{"compound": "tetragonal Y₂Ni₄GeP₃", "space_group": "No. 115", "method": "r2SCAN", "avg. Bader vol. (Y) [Å³]": 14.1, "avg. Bader vol. (Ni) [Å³]": 12.4, "avg. Bader vol. (Ge) [Å³]": 15.1, "avg. Bader vol. (P) [Å³]": 17.2}
{"compound": "Pd2ZnAl8", "space_group": "C2/m", "method": "r2SCAN", "atomic volume [Å³/atom]": 15.8}
{"compound": "tetragonal La₂Pt₄AgSn₃", "space_group": "No. 115", "system": "Mössbauer hyperfine parameters of 119Sn", "method": "r2SCAN", "average Mössbauer isomer shift (IS) referenced to CaSnO₃ or SnO₂ [mm/s]": 1.58}
{"compound": "hexagonal Zr₅Sn", "space_group": "No. 189", "system": "Mössbauer hyperfine parameters of 119Sn", "method": "r2SCAN", "isomer shift (IS) at the Sn site relative to CaSnO₃ or SnO₂ [mm/s]": 1.55, "Mössbauer quadrupole splitting of tin [mm/s]": 0.51, "electric field gradient Vzz at Sn [×10²¹ V/m²]": -6.10, "EFG asymmetry (Sn)": 0.00}
{"compound": "orthorhombic KNa₂AuS₂", "space_group": "No. 58", "method": "HSE06", "calculated smallest valence-to-conduction band separation at the same k-point [eV]": 3.80, "calculated electronic band gap Eg with SOC included [eV]": 3.54, "calculated lowest direct bandgap including spin-orbit interaction [eV]": 3.69}
{"compound": "monoclinic Cs₂La₂HfS₆", "space_group": "No. 12", "method": "r2SCAN+rVV10", "magnitude of CQ(La) [MHz]": 38.7, "highest La NQR frequency [MHz]": 8.29, "electric field gradient Vzz at Hf [×10²¹ V/m²]": -2.09, "EFG asymmetry (Hf)": 0.06, "magnitude of CQ(Hf) [MHz]": 170, "highest Hf NQR frequency [MHz]": 36.4}
{"compound": "orthorhombic Li₂NiMn₂O₆", "space_group": "No. 64", "method": "HSE06", "calculated Eg [eV]": 3.22}
{"compound": "monoclinic AgMgNiF₆", "space_group": "No. 15", "method": "r2SCAN+U", "∂Eg/∂p [meV/GPa]": -18.5, "calculated band gap volume deformation potential [eV]": 1.43, "calculated derivative of the smallest direct gap with respect to ln V [eV]": 1.57, "slope of ln(magnetic moment) vs. ln(volume)": 0.01, "B [GPa]": 77.5}
{"compound": "monoclinic PbZrCl₆", "space_group": "No. 12", "method": "r2SCAN + SOC", "spin-splitting energy ΔE (VB) [meV]": 0.00, "valence-band spin-splitting coefficient α [eV Å]": 0.00, "conduction-band spin splitting [meV]": 0.00, "CB spin-splitting coefficient α [eV Å]": 0.00}
{"compound": "cubic RhSi₆₄", "space_group": "No. 215", "method": "r2SCAN", "density of states at the Fermi level [per eV per atom]": 0.11}
{"compound": "monoclinic NaLaNiWO₆", "space_group": "No. 11", "method": "r2SCAN+U", "magnetic moment [μB per atom]": 0.00}
{"compound": "orthorhombic LaAgGa", "space_group": "No. 44", "method": "r2SCAN", "4s-projected electron count per Ga site in the occupied bands": 1.2, "Ga 4s-band center vs. EF (occupied states) [eV]": -6.27, "4p-projected electron count per Ga site in the occupied bands": 2.4, "Ga 4p-band center vs. EF (occupied states) [eV]": -1.93}
{"compound": "tetragonal LaSe₂", "space_group": "No. 129", "method": "r2SCAN+rVV10", "Re(ε) at 633 nm": 2.4, "optical dielectric constant (imaginary part, 633 nm)": 1.3}
{"compound": "trigonal Sr₃Fe₂PtO₉", "space_group": "No. 164", "method": "r2SCAN+U", "electric field gradient Vzz at Fe [×10²¹ V/m²]": -0.16, "EFG asymmetry (Fe)": 0.00}
{"compound": "monoclinic Cs₂Ac₂NpSe₆", "space_group": "No. 12", "method": "r2SCAN+rVV10 shifted to the HSE06 gap", "calculated offset of the absorption onset above the band gap [eV]": 0.20, "direct optical absorption onset E_onset at 10 μm⁻¹ [eV]": 3.85, "α_dir(589 nm) [per μm]": 0.00, "ideal solar cell efficiency for a 0.5 μm thick absorber with direct absorption only [%]": 8.0}
{"compound": "tetragonal La₂AgIn₇", "space_group": "No. 99", "method": "r2SCAN", "450 nm reflectance [%]": 62, "550 nm reflectance [%]": 63, "633 nm reflectance [%]": 62, "650 nm reflectance [%]": 62}